interstitial O at the (112)[1-10] symmetric tilt grain boundary in C11b MoSi2, 1.22 at/nm² of solute
functional: PBEsol
remark: not checked against measurements
segregation energy from the same sort of site in bulk MoSi2 (negative if bound) (most stable site): -1.81 eV